First-principles data

CH3CHI on O/Ru(0001) at an O precoverage of 9.8 atoms/nm², slab area 1.02 × 10⁻¹⁴ cm² per cell by optB88-vdW//rev-vdW-DF2 (remark: the same calculation in rev-vdW-DF2 missed its lab check on clean surfaces) -> E_f [CH4(g)/HI(g)/H2(g) reference] 0.75 eV, change in adsorption energy relative to the clean surface (positive = weaker binding) -1.25 eV